Calculated properties

Within HSE06-D3(BJ)//r2SCAN+rVV10 with a ωB97M-V cluster correction, the etch step (*O)3SiCl + H2O(g) → (*O)3Si(OH) + HCl(g) (H2O replacing Cl) on α-cristobalite SiO$_{2}$ cut along the (101) plane and hydroxylated to 4.9 Q³ Si–OH groups per nm² (cell area 1.63 nm²) (remark: not checked against measurements) is found to have an initial-state adsorption energy E$_{ad}$ (negative for binding) of -0.73 eV, a ΔE (separated reactants → separated products) of -0.17 eV, a relative energy of the adsorbed product state (separated reactants = 0) of -0.55 eV and a desorption energy of the gas-phase product of 0.38 eV.
The reaction N-H* + Hf(NEtMe)4 → N-Hf(NEtMe)3* + HNEtMe (first ligand exchange) on NH$_{2}$/H-terminated Si(100)-(2×1), one of each per dimer, with all NH$_{2}$ groups on the same side of the dimer row (1.18 nm² supercell) was studied in r2SCAN+rVV10 (remark: not checked against measurements), where its pre-reaction adsorption energy, negative when bound equals -0.94 eV, its ΔE$_{rxn}$ from the separated reactants to the separated products equals -0.66 eV, its ΔE$_{rxn}$ from the separated reactants to the separated products, at the most favourable site found equals -0.87 eV, its energy change from separated reactants to products still adsorbed on the surface equals -1.10 eV and its desorption energy of the gaseous product equals 0.44 eV.
The reaction AsH3(g) → AsH2* + H* (dissociative adsorption) at two neighbouring rebonded atoms at a step's foot (bare Ge and bare Ge) on stepped silicon (001)-(2×1) surface, rebonded SB edge structure, all other surface sites capped by H (4.73 nm² supercell) was studied in HSE06-D3(BJ)//r2SCAN+rVV10 (remark: not checked against measurements), where its pre-reaction adsorption energy, negative when bound equals -0.93 eV and its product energy referenced to the separated reactants equals -2.33 eV.